With PET-OMAD-S (machine-learned potential), we obtain for Pd2PtZn (space group P4/mmm) a bulk modulus of 187 GPa.

Calculations on Rh2B (space group Pnnm) with SG4 yield an atomic volume of 11.7 Å³ per atom.

With r2SCAN, we obtain for TaCaN2 (space group R-3m) a mean density of states in a window of roughly ±0.2 eV centred on EF of 0.319 states/eV per atom, an average vF of 5.950 10⁵ m/s, an orientationally averaged unscreened plasma frequency of 5.350 eV, an ωp (basal plane) of 5.924 eV, a free-carrier plasma energy in the c direction of 3.959 eV and a directionally averaged resistivity–mean free path product of 11.53 10⁻¹⁶ Ω m².

Calculations on P2OS2 (space group Cmc21) (fixed As2OS2 cell) with HISS yield a calculated Eg^dir of 1.731 eV.

Calculations on AlTaZr (space group Imma) with WC yield a mean density of states in a window of roughly ±0.2 eV centred on EF of 0.898 states/eV per atom.

Calculations on Ta2CN (space group P3m1) (-3% biaxial strain in (0001), no Poisson relaxation) with r2SCAN+rVV10 yield a mean density of states in a window of roughly ±0.2 eV centred on EF of 0.508 states/eV per atom, an average vF of 4.017 10⁵ m/s, a strain energy Es of 39.05 meV/atom and a ⟨σ∥⟩ (tension positive) of -16.37 GPa.

With PBEsol, we obtain for Ta2VC3 (space group P4/mmm) a calculated band gap of 0.00 eV.

Calculations on InSc2ZnN (space group P4/mmm) with N12 yield an atomic volume of 16.3 Å³ per atom.

With PBEsol on HSE06 bands + SOC, we obtain for SnRbAs (space group R3m) an isotropic average of the electron mobility at T = 300 K of 1626 cm²/Vs, an electron mobility perpendicular to the c axis at 300 K of 1854 cm²/Vs, a c-axis electron mobility at 300 K of 1169 cm²/Vs, a Tr(μh)/3 at T = 300 K of 129.5 cm²/Vs, a hole mobility in the ab plane at 300 K of 56.86 cm²/Vs and a mobility of holes in the c direction at 300 K of 274.9 cm²/Vs.

Calculations on Zr2WIn (space group P4/mmm) with PBEsol yield an elastic-constant Debye temperature TD of 282.7 K.

With r2SCAN, we obtain for ordered Al0.25Ga0.75N (space group Pm-3m) a highest Γ-point phonon frequency of the simulation cell of 636.6 1/cm and an AlN–GaN mixing energy (Fm-3m endmembers as reference) of 29.47 meV/atom.

With HSE12s, we obtain for MgYCu4 (space group F-43m) a mean density of states in a window of roughly ±0.2 eV centred on EF of 0.360 states/eV per atom.

Calculations on AlCuTi (space group Immm) with SCAN yield a mean density of states in a window of roughly ±0.2 eV centred on EF of 0.883 states/eV per atom.

Calculations on VTa3 (space group P4/mmm) with r2SCAN yield an in-plane ρλ product of 4.326 10⁻¹⁶ Ω m² and a ρλ product along [001] of 4.148 10⁻¹⁶ Ω m².

With HSEsol, we obtain for GaAgLaCa (space group F-43m) a lowest q = 0 optical phonon frequency ν_opt (minus sign if imaginary) of 73.08 1/cm.

Calculations on AgKO2 (space group C2/c) with SevenNet-l3i5 (machine-learned potential) (remark: without LO-TO splitting) yield a maximum zone-center phonon frequency (no LO-TO splitting) of 578 1/cm.